Relaxed structures from a DFT study of P on Sb's site at the Ga core of the 90° Shockley partial in GaSb (F-43m)

They can include metastable forms and reference structures, such as a clean host or a free molecule. Learned potentials proposed many of the starting structures, and made any amorphous part.

The defect in the dipole's cell (Ga288PSb287, charge +2), relaxed in r2SCAN:
576
Lattice="21.2393 -21.3152 0.0118 23.7565 21.3152 -0.032 0 0 17.3492" pbc="T T T"
Sb 22.127 -18.206 0.022
Ga 24.601 -17.305 0.025
Sb 16.974 -14.641 0.014
Sb 24.487 -14.65 0.014
Ga 19.482 -13.75 0.017
Ga 26.95 -13.714 0.008
Sb 11.879 -11.106 0.024
Sb 19.442 -11.087 0.009
Sb 26.919 -11.074 0
Ga 21.952 -10.208 0.006
Sb 21.985 -7.548 0.001
Ga 24.492 -6.657 -0.003
Ga 31.92 -6.706 0.012
Ga 9.314 -6.626 0.022
Sb 31.969 -4.056 0.011
Sb 9.227 -3.954 0.029
Sb 24.611 -3.996 -0.007
Ga 4.15 -3.107 0.027
Ga 1.239 0.452 0.046
Ga 15.587 0.945 0.007
Sb 8.263 3.117 0.002
Sb 22.844 3.104 -0.015
Sb 38.352 3.059 0.007
Ga 25.375 4.015 -0.011
Ga 40.849 4.014 -0.005
Sb 33.095 6.598 0.024
Sb 18.022 6.656 -0.011
Sb 25.497 6.67 -0.007
Ga 20.526 7.533 -0.013
Ga 28.023 7.548 0
Ga 35.627 7.513 -0.003
Sb 20.556 10.187 -0.005
Sb 28.064 10.212 -0.002
Ga 15.611 11.052 0.019
Ga 23.047 11.094 -0.011
Ga 30.583 11.096 0.015
Sb 23.018 13.753 -0.01
Sb 30.562 13.77 0.001
Ga 18.057 14.573 -0.018
Ga 25.512 14.649 -0.01
Sb 25.411 17.308 -0.014
Ga 20.405 18.181 -0.014
Sb 3.788 -0.45 0.123
Ga 8.718 0.462 0.126
Ga 33.072 3.905 0.068
Sb 15.585 13.685 0.063
Ga 34.468 -3.263 0.186
Sb 34.989 -0.685 0.695
Ga 11.982 0.708 1.838
Sb 37.627 -0.66 1.919
Sb 13.201 -3.9 2.031
Ga 14.394 4.04 1.99
Sb 30.624 -11.086 2.144
Ga 13.162 -6.593 2.109
Ga 15.8 -3.066 2.095
Sb 31.105 -0.503 2.116
Sb 23.729 -0.448 2.139
Ga 18.825 0.468 2.143
Ga 26.282 0.461 2.084
Ga 42.518 0.47 2.144
Sb 19.069 3.113 2.123
Sb 26.628 3.106 2.144
Sb 11.854 3.303 2.056
Ga 21.599 4.005 2.129
Ga 7.029 4.066 2.146
Sb 14.357 6.68 2.122
Ga 9.404 7.607 2.101
Sb 18.392 -18.194 2.183
Ga 20.881 -17.292 2.189
Sb 20.752 -14.64 2.181
Sb 28.185 -14.615 2.161
Ga 15.657 -13.803 2.184
Ga 23.243 -13.754 2.18
Sb 15.65 -11.113 2.175
Sb 23.2 -11.1 2.171
Ga 33.126 -10.287 2.157
Ga 10.618 -10.183 2.198
Ga 18.173 -10.214 2.181
Ga 25.688 -10.202 2.172
Sb 33.116 -7.663 2.162
Sb 25.715 -7.552 2.165
Sb 10.623 -7.485 2.189
Sb 18.211 -7.537 2.182
Ga 20.741 -6.664 2.171
Ga 28.208 -6.672 2.157
Sb 5.459 -3.969 2.204
Sb 20.867 -3.999 2.173
Sb 28.303 -4.017 2.156
Ga 38.007 -3.274 2.167
Ga 30.799 -3.16 2.182
Ga 23.396 -3.097 2.159
Ga 7.966 -3.024 2.235
Sb 16.25 -0.391 2.17
Sb 4.601 3.101 2.184
Ga 36.936 3.853 2.169
Ga 29.203 3.964 2.156
Sb 29.291 6.637 2.16
Sb 36.884 6.562 2.159
Sb 21.748 6.655 2.157
Ga 31.838 7.495 2.206
Ga 16.834 7.556 2.163
Ga 24.254 7.561 2.158
Sb 16.847 10.186 2.182
Sb 24.298 10.219 2.161
Sb 31.863 10.19 2.181
Ga 19.326 11.079 2.164
Ga 26.806 11.113 2.163
Sb 19.289 13.726 2.165
Sb 26.787 13.776 2.162
Ga 21.763 14.631 2.159
Ga 29.296 14.679 2.171
Sb 21.654 17.284 2.151
Ga 24.123 18.191 2.152
Sb 23.782 20.85 2.167
Ga 35.589 -6.815 2.273
Ga 5.109 0.462 2.265
Sb 34.287 3.006 2.291
Sb 35.562 -4.186 2.374
Sb 7.721 -0.355 2.438
Ga 33.55 0.44 2.609
Sb 12.642 -0.457 4.104
Sb 41.234 -0.467 4.25
Ga 29.873 0.443 4.236
Ga 38.658 0.448 4.203
Sb 16.971 -14.655 4.347
Sb 24.481 -14.655 4.349
Ga 19.481 -13.763 4.348
Ga 26.954 -13.761 4.346
Sb 19.446 -11.1 4.342
Sb 26.905 -11.118 4.337
Ga 14.392 -10.175 4.336
Ga 21.955 -10.217 4.339
Ga 29.383 -10.246 4.321
Sb 21.989 -7.558 4.333
Sb 29.38 -7.616 4.326
Sb 14.407 -7.479 4.314
Ga 31.882 -6.852 4.33
Ga 24.491 -6.66 4.331
Ga 16.944 -6.596 4.332
Sb 31.883 -4.237 4.326
Sb 24.609 -4.004 4.323
Sb 17.024 -3.906 4.33
Ga 12.024 -3.077 4.263
Ga 19.608 -3.085 4.325
Ga 27.114 -3.108 4.32
Sb 27.384 -0.456 4.292
Ga 1.258 0.459 4.334
Ga 22.5 0.459 4.317
Sb 15.435 3.137 4.255
Sb 22.825 3.107 4.3
Sb 38.322 3.092 4.322
Sb 8.216 3.233 4.341
Ga 17.935 3.995 4.33
Ga 25.367 4.005 4.303
Ga 40.846 4.001 4.312
Ga 10.656 4.183 4.302
Sb 18.029 6.645 4.331
Sb 25.503 6.667 4.319
Sb 10.642 6.789 4.271
Ga 20.521 7.537 4.327
Ga 35.628 7.497 4.339
Ga 13.142 7.561 4.307
Ga 28.031 7.554 4.322
Sb 13.132 10.192 4.318
Sb 20.559 10.186 4.328
Sb 28.079 10.227 4.326
Ga 23.046 11.093 4.331
Ga 30.603 11.129 4.339
Sb 23.012 13.748 4.329
Sb 30.608 13.817 4.334
Ga 18.056 14.593 4.343
Ga 25.502 14.64 4.328
Sb 25.388 17.295 4.323
Ga 20.413 18.197 4.315
Sb 22.132 -18.204 4.357
Ga 24.605 -17.302 4.364
Sb 11.879 -11.117 4.359
Ga 9.374 -6.533 4.369
Sb 39.221 -4.075 4.36
Sb 9.374 -3.822 4.378
Ga 4.116 -3.118 4.36
Sb 3.773 -0.457 4.363
Sb 19.929 -0.435 4.367
Ga 15.127 0.505 4.394
Sb 30.431 3.059 4.353
Sb 33.089 6.587 4.407
Ga 15.621 11.033 4.361
Sb 15.605 13.657 4.402
Ga 34.292 -3.291 4.54
Ga 33.055 3.892 4.466
Ga 8.785 0.669 4.74
Sb 33.803 -0.698 5.065
Ga 11.024 0.668 5.835
Sb 31.151 -0.676 6.256
Sb 37.672 -0.508 6.436
Ga 42.5 0.454 6.425
Sb 11.817 3.156 6.406
Sb 18.366 -18.207 6.519
Ga 20.863 -17.308 6.526
Sb 20.74 -14.651 6.522
Sb 28.185 -14.609 6.53
Ga 15.705 -13.75 6.515
Ga 23.235 -13.768 6.521
Sb 15.674 -11.078 6.5
Sb 23.189 -11.112 6.512
Sb 30.628 -11.085 6.492
Ga 33.127 -10.271 6.504
Ga 10.618 -10.186 6.528
Ga 18.19 -10.19 6.501
Ga 25.678 -10.22 6.505
Sb 25.697 -7.571 6.502
Sb 33.116 -7.641 6.519
Sb 10.626 -7.49 6.533
Sb 18.221 -7.521 6.486
Ga 20.749 -6.656 6.494
Ga 28.19 -6.709 6.497
Ga 13.161 -6.583 6.507
Sb 28.253 -4.067 6.497
Sb 5.42 -4.012 6.521
Sb 20.869 -3.996 6.48
Sb 13.208 -3.89 6.51
Ga 30.746 -3.278 6.476
Ga 37.966 -3.173 6.508
Ga 7.907 -3.057 6.533
Ga 23.397 -3.097 6.485
Ga 15.795 -3.013 6.54
Sb 23.725 -0.448 6.477
Ga 26.242 0.479 6.47
Sb 4.599 3.115 6.523
Sb 19.122 3.091 6.498
Sb 26.596 3.12 6.484
Ga 14.29 4.038 6.464
Ga 21.633 3.993 6.485
Ga 29.154 4 6.485
Ga 37.041 3.983 6.529
Ga 7.042 4.072 6.539
Sb 14.331 6.673 6.482
Sb 21.752 6.651 6.493
Sb 29.272 6.663 6.501
Sb 36.951 6.651 6.505
Ga 16.821 7.535 6.505
Ga 24.257 7.548 6.49
Ga 31.812 7.535 6.541
Ga 9.413 7.603 6.466
Sb 16.845 10.172 6.527
Sb 24.297 10.206 6.496
Sb 31.853 10.215 6.517
Ga 19.329 11.062 6.499
Ga 26.803 11.092 6.497
Sb 19.302 13.705 6.497
Sb 26.771 13.753 6.495
Ga 21.766 14.643 6.495
Ga 29.275 14.644 6.499
Sb 21.66 17.301 6.49
Ga 24.132 18.205 6.492
Sb 23.812 20.868 6.472
Ga 35.598 -6.804 6.576
Sb 35.57 -4.175 6.646
Sb 7.324 -0.44 6.645
Ga 4.847 0.454 6.58
Ga 18.668 0.456 6.554
Sb 34.519 3.057 6.636
Sb 16.063 -0.351 6.709
Ga 35.243 0.486 6.945
Sb 11.037 -0.427 8.289
Ga 30.132 0.449 8.533
Sb 14.443 -7.527 8.65
Ga 11.698 -3.024 8.574
Sb 20.014 -0.464 8.638
Sb 27.543 -0.454 8.573
Sb 41.399 -0.467 8.635
Ga 38.912 0.432 8.556
Ga 22.526 0.461 8.634
Sb 30.459 3.09 8.629
Ga 10.679 4.105 8.589
Sb 10.644 6.727 8.619
Ga 13.126 7.567 8.649
Sb 22.128 -18.206 8.698
Ga 24.603 -17.305 8.701
Sb 24.488 -14.65 8.691
Sb 16.975 -14.641 8.69
Ga 19.482 -13.746 8.69
Ga 26.952 -13.718 8.687
Sb 11.878 -11.107 8.7
Sb 19.44 -11.081 8.679
Sb 26.921 -11.077 8.677
Ga 14.402 -10.206 8.674
Ga 21.951 -10.205 8.678
Ga 29.409 -10.197 8.661
Sb 29.426 -7.557 8.669
Sb 21.981 -7.545 8.67
Ga 24.489 -6.653 8.668
Ga 31.926 -6.718 8.685
Ga 9.296 -6.636 8.7
Ga 16.978 -6.65 8.666
Sb 31.972 -4.064 8.685
Sb 39.212 -4.101 8.654
Sb 9.203 -3.971 8.708
Sb 17.1 -3.986 8.652
Sb 24.605 -3.992 8.66
Ga 4.144 -3.105 8.704
Ga 19.653 -3.11 8.658
Ga 27.117 -3.095 8.658
Ga 1.23 0.451 8.723
Sb 8.27 3.109 8.678
Sb 22.85 3.105 8.657
Sb 38.353 3.058 8.682
Sb 15.519 3.243 8.669
Ga 33.066 3.905 8.741
Ga 25.375 4.013 8.66
Ga 40.85 4.014 8.67
Ga 17.995 4.068 8.662
Sb 33.093 6.598 8.698
Sb 18.069 6.696 8.671
Sb 25.495 6.668 8.666
Ga 28.019 7.545 8.673
Ga 35.625 7.513 8.671
Ga 20.554 7.572 8.664
Sb 13.127 10.188 8.655
Sb 20.576 10.215 8.671
Sb 28.059 10.207 8.673
Ga 15.612 11.051 8.695
Ga 23.063 11.111 8.665
Ga 30.577 11.088 8.689
Sb 15.586 13.685 8.738
Sb 23.024 13.765 8.665
Sb 30.55 13.758 8.676
Ga 18.058 14.575 8.657
Ga 25.515 14.654 8.666
Sb 25.408 17.311 8.662
Ga 20.408 18.182 8.661
Sb 3.772 -0.45 8.798
Ga 8.57 0.432 8.796
Ga 34.469 -3.264 8.861
Ga 14.932 0.689 8.98
Sb 34.989 -0.685 9.37
Ga 12.663 0.674 10.031
Sb 37.628 -0.66 10.594
Sb 13.225 -3.866 10.688
Ga 26.29 0.464 10.749
Sb 11.886 3.162 10.715
Sb 28.19 -14.622 10.84
Sb 23.199 -11.098 10.844
Sb 30.626 -11.092 10.823
Ga 33.131 -10.297 10.841
Ga 25.687 -10.2 10.845
Sb 33.118 -7.671 10.841
Sb 25.712 -7.548 10.837
Ga 20.74 -6.664 10.842
Ga 28.205 -6.666 10.832
Ga 13.169 -6.559 10.777
Sb 20.867 -4.001 10.838
Sb 28.298 -4.012 10.828
Ga 38.007 -3.275 10.842
Ga 23.395 -3.094 10.829
Ga 15.85 -3.047 10.798
Sb 31.099 -0.503 10.786
Sb 16.43 -0.433 10.841
Sb 23.745 -0.446 10.792
Ga 18.918 0.455 10.834
Ga 42.525 0.47 10.827
Sb 19.153 3.106 10.825
Sb 26.623 3.11 10.822
Ga 36.934 3.853 10.843
Ga 21.648 4.009 10.83
Ga 29.198 3.966 10.832
Ga 7.042 4.056 10.82
Ga 14.288 4.165 10.817
Sb 29.291 6.64 10.834
Sb 36.883 6.562 10.833
Sb 21.764 6.661 10.832
Sb 14.359 6.767 10.837
Ga 9.411 7.601 10.779
Ga 16.853 7.573 10.84
Ga 24.262 7.566 10.835
Sb 24.304 10.223 10.837
Ga 19.335 11.094 10.84
Ga 26.809 11.114 10.839
Sb 19.294 13.737 10.841
Sb 26.786 13.776 10.838
Ga 21.768 14.638 10.836
Ga 29.293 14.676 10.848
Sb 21.658 17.29 10.828
Ga 24.126 18.195 10.831
Sb 18.394 -18.195 10.86
Ga 20.882 -17.291 10.864
Sb 20.752 -14.638 10.855
Ga 15.656 -13.802 10.859
Ga 23.243 -13.753 10.854
Sb 15.65 -11.113 10.85
Ga 10.62 -10.174 10.872
Ga 18.172 -10.21 10.854
Sb 10.633 -7.475 10.86
Sb 18.211 -7.534 10.852
Ga 35.589 -6.816 10.947
Sb 5.453 -3.974 10.88
Ga 30.797 -3.162 10.852
Ga 7.957 -3.031 10.92
Sb 4.606 3.102 10.862
Ga 31.838 7.498 10.88
Sb 16.859 10.2 10.858
Sb 31.865 10.194 10.856
Sb 23.793 20.855 10.856
Sb 35.562 -4.187 11.049
Ga 5.076 0.459 10.953
Sb 34.283 3.006 10.964
Sb 7.663 -0.37 11.128
Ga 33.545 0.44 11.28
Sb 12.695 -0.376 12.559
Ga 12.074 -2.976 12.908
Sb 41.233 -0.467 12.927
Ga 29.87 0.444 12.909
Ga 38.657 0.448 12.878
Ga 10.705 4.129 12.916
Sb 10.656 6.749 12.932
Sb 22.133 -18.203 13.035
Ga 24.606 -17.302 13.037
Sb 16.97 -14.655 13.022
Sb 24.481 -14.654 13.025
Ga 19.48 -13.762 13.022
Ga 26.955 -13.762 13.017
Sb 11.881 -11.114 13.032
Sb 19.445 -11.099 13.016
Sb 26.904 -11.118 13.01
Ga 14.392 -10.168 13.008
Ga 21.953 -10.216 13.013
Ga 29.383 -10.244 12.993
Sb 21.987 -7.557 13.007
Sb 29.378 -7.614 12.999
Sb 14.411 -7.471 12.981
Ga 31.881 -6.851 13.004
Ga 24.49 -6.657 13.005
Ga 16.955 -6.614 13.019
Ga 9.388 -6.512 13.037
Sb 31.881 -4.235 12.999
Sb 39.221 -4.074 13.037
Sb 24.608 -4.001 12.995
Sb 17.05 -3.934 13.015
Sb 9.416 -3.798 13.041
Ga 4.121 -3.118 13.038
Ga 19.632 -3.097 13.006
Ga 27.113 -3.104 12.995
Sb 20.054 -0.457 13.02
Sb 27.379 -0.451 12.967
Ga 1.27 0.461 13.031
Ga 15.179 0.475 12.955
Ga 22.584 0.461 13
Sb 15.448 3.127 12.982
Sb 22.844 3.113 13.009
Sb 30.43 3.059 13.027
Sb 38.321 3.092 12.996
Sb 8.239 3.232 13.025
Ga 17.936 3.998 12.981
Ga 25.379 4.011 12.997
Ga 40.846 4.001 12.987
Sb 18.038 6.648 13.006
Sb 25.511 6.673 12.998
Ga 20.527 7.541 12.997
Ga 35.628 7.499 13.013
Ga 13.137 7.575 13.017
Ga 28.037 7.56 12.999
Sb 13.128 10.202 13.023
Sb 20.563 10.19 13.002
Sb 28.086 10.233 13.002
Ga 15.62 11.036 13.034
Ga 23.049 11.096 13.005
Ga 30.61 11.138 13.014
Sb 23.015 13.751 13.005
Sb 30.62 13.828 13.007
Ga 18.056 14.594 13.02
Ga 25.505 14.642 13.004
Sb 25.392 17.298 13.001
Ga 20.413 18.198 12.992
Sb 3.789 -0.456 13.073
Ga 33.054 3.893 13.14
Sb 33.089 6.589 13.081
Sb 15.604 13.66 13.078
Ga 34.29 -3.29 13.213
Ga 8.777 0.66 13.395
Sb 33.799 -0.697 13.738
Ga 11.096 0.737 14.332
Sb 31.148 -0.674 14.93
Ga 30.743 -3.276 15.149
Sb 37.668 -0.508 15.109
Ga 42.496 0.455 15.102
Sb 11.867 3.181 15.083
Ga 9.418 7.593 15.114
Sb 18.365 -18.206 15.194
Ga 20.862 -17.307 15.2
Sb 20.739 -14.65 15.196
Sb 28.187 -14.607 15.203
Ga 23.233 -13.766 15.194
Ga 15.704 -13.749 15.189
Sb 15.673 -11.077 15.172
Sb 23.188 -11.111 15.187
Sb 30.628 -11.091 15.159
Ga 33.118 -10.254 15.191
Ga 10.623 -10.179 15.201
Ga 18.193 -10.2 15.182
Ga 25.676 -10.218 15.177
Sb 25.696 -7.57 15.175
Sb 33.111 -7.629 15.2
Sb 10.636 -7.479 15.201
Sb 18.228 -7.534 15.171
Ga 20.753 -6.663 15.175
Ga 28.188 -6.708 15.171
Ga 13.169 -6.566 15.17
Sb 28.252 -4.066 15.171
Sb 5.436 -4.004 15.195
Sb 20.881 -4.003 15.164
Sb 13.21 -3.865 15.166
Ga 37.964 -3.172 15.183
Ga 7.937 -3.067 15.193
Ga 15.81 -3.061 15.226
Ga 23.409 -3.1 15.167
Sb 23.75 -0.452 15.178
Sb 16.243 -0.385 15.2
Ga 18.826 0.468 15.174
Ga 26.26 0.479 15.162
Sb 4.603 3.116 15.199
Sb 19.078 3.113 15.184
Sb 26.609 3.122 15.171
Ga 14.382 3.976 15.247
Ga 21.61 4.004 15.182
Ga 29.165 4.003 15.166
Ga 37.041 3.983 15.203
Ga 7.042 4.076 15.201
Sb 14.348 6.633 15.178
Sb 21.754 6.656 15.167
Sb 29.278 6.667 15.177
Sb 36.95 6.651 15.179
Ga 16.818 7.543 15.17
Ga 31.817 7.539 15.217
Ga 24.262 7.551 15.167
Sb 16.844 10.177 15.199
Sb 24.299 10.209 15.171
Sb 31.858 10.221 15.192
Ga 19.328 11.06 15.171
Ga 26.807 11.097 15.172
Sb 19.301 13.703 15.173
Sb 26.779 13.758 15.17
Ga 21.765 14.642 15.171
Ga 29.285 14.65 15.171
Sb 21.66 17.299 15.166
Ga 24.131 18.204 15.168
Sb 23.807 20.867 15.154
Ga 35.597 -6.803 15.251
Sb 35.568 -4.173 15.32
Ga 4.907 0.462 15.28
Sb 34.519 3.058 15.309
Sb 7.412 -0.442 15.358
Ga 35.24 0.486 15.618
Sb 11.31 -0.379 16.915
Ga 30.139 0.448 17.213
Ga 38.906 0.432 17.229
Ga 10.65 4.132 17.216
Ga 14.403 -10.206 17.347
Ga 29.407 -10.201 17.328
Sb 29.426 -7.559 17.34
Sb 14.439 -7.525 17.319
Ga 16.977 -6.662 17.346
Sb 39.21 -4.103 17.328
Sb 17.112 -3.993 17.338
Ga 19.666 -3.112 17.339
Ga 27.122 -3.097 17.337
Ga 11.735 -3.024 17.268
Sb 20.011 -0.465 17.336
Sb 27.551 -0.457 17.262
Sb 41.389 -0.47 17.307
Ga 22.53 0.459 17.328
Sb 30.468 3.089 17.306
P 15.483 3.289 17.309
Ga 17.802 4.014 17.324
Sb 10.645 6.749 17.284
Ga 13.134 7.567 17.315
Sb 13.128 10.188 17.33
